* Zr$_{5}$MoRh$_{4}$ in P4/mmm, (110) facet, 9.3 Å thick: PBEsol WF 4.01 eV
* Ta$_{2}$V$_{2}$Cr$_{7}$WMo$_{4}$ in I$\bar{4}$2m: optPBE-vdW (remark: doubtful: it includes the strain energy of another functional's geometry) heat of formation 0.03 eV/atom
* MgPtIn in F$\bar{4}$3m: HSE06 density of states within about 0.4 eV of the Fermi energy 0.374 states/eV per atom
* TaSn2S4Se2 in C2/m, neutral Se interstitial, 27-atom cell: LDA density of states within about 0.4 eV of the Fermi energy 0.265 states/eV per atom
* Nb2Pt9Al in P4/mmm, neutral Pt vacancy (site 3 of 4), 24-atom cell: HSE06 (remark: doubtful: the average over energy may be far from the value at the Fermi level itself, and can even change the other way) density of states within about 0.4 eV of the Fermi energy 0.447 states/eV per atom
* Y$_{3}$Ir in Pnma, (100) facet, 3.6 Å thick: r2SCAN+SOC (remark: doubtful: it includes the strain energy of another functional's geometry) surface energy γ 1.30 J/m2
* K₂MnH₆ in Fm3̄m, #225: PBEsol+DMFT theoretical electronic band gap 2.89 eV
* Cd4FeOTeSe3 in P1: r2SCAN volume per atom 25.7 Å³/atom
* Hf2ZrTiN2 in Amm2, (010) surface, 15.0 Å film: r2SCAN theoretical electronic band gap 0.00 eV
* K2YSbSe4 in P2/m, I substituting for Se (next to 1 Sb and 2 Y), 1 in 16: LDA theoretical energy separation between the highest filled and lowest empty states 0.000 eV
* Ir$_{2}$Rh$_{3}$ in P2$_{1}$/m: PBEsol volume per atom 13.7 Å³/atom
* Pb$_{3}$S$_{2}$Br$_{2}$, thin (001)-oriented layer, roughly 8 angstroms thick, using the ordered phase's crystallographic axes: MS-B86bl E$_{vac}$ − E$_{VBM}$ 5.37 eV
* Sr$_{2}$CaBN$_{3}$ in P4/mmm: HSE06 volume per atom 16.6 Å³/atom
* Ca3Pd2Ag in P4/mmm: PET-OMat-S (machine-learned potential) arithmetic mean of the Voigt and Reuss shear moduli 19.60 GPa, Young's modulus (Voigt–Reuss–Hill average) 51.49 GPa, c$_{11}$ 68.84 GPa, c$_{12}$ 37.56 GPa, c$_{13}$ 34.24 GPa, c$_{33}$ 65.44 GPa
* NaAcPb2Se2S2 in Imm2: SevenNet-l3i5 (machine-learned potential) heat of formation -1.15 eV/atom
* In2SSe2, sheet: HSE06 CBM depth below vacuum 4.31 eV